DFT results

Task: estimate the DFT-PBE result for trigonal Y2O2Se (#164).
Answer: directionally averaged hole effective mass (harmonic mean) 0.658 m_0

Q: What does DFT-PBE give for trigonal niobium tantalum carbide (NbTa5C6) (#164)?
A: The formation energy from the elements is -0.7 eV atom⁻¹.

Task: estimate the DFT-r2SCAN result for trigonal NiPO4 (#152).
Answer: V/N 13 Å³/atom

Task: estimate the DFT-PBE result for orthorhombic lead titanium oxide (PbTiO3) (#38).
Answer: directionally averaged hole effective mass (harmonic mean) 0.506 m_0

Task: estimate the DFT-PBE result for trigonal gold cobalt arsenide (AuCoAs2) (#164).
Answer: cell length a 3.846 Å, c 5.326 Å, crystallographic density Dx 9.876 g/cc, mean NN distance 2.489 Å, minimum first-shell distance around Co 2.431 Å and longest center-to-vertex distance in the Co coordination polyhedron 2.663 Å

Q: What does revPBE give for SnSi2C3 (I-4m2)?
A: The effective mass of electrons is 0.30 m_0.

Q: What does DFT-PBE give for a two-dimensional crystal of calcium tin oxide (CaSnO2)?
A: The mean NN distance is 2.166 Å, the z_max − z_min of the atomic positions is 2.043 Å, the cell length a is 4.418 Å, the lattice parameter b is 7.330 Å and the average Ca-site bond length (4 nearest neighbors) is 2.270 Å.

Q: What does r2SCAN+rVV10 give for trigonal hafnium molybdenum selenide (HfMoSe4) (#164)?
A: The density of states N(E) averaged over approximately EF ± 0.4 eV is 0.137 states/eV per atom.